Simulation summary

In2SrAs2 (P63/mmc, hexagonal), -1.2% uniaxial strain along [11-20]; HSE06; calculated min. direct gap 0.289 eV
monoclinic SrC2, -2% uniaxial strain along [001]; PBE0@PBE; calculated min. direct gap 4.626 eV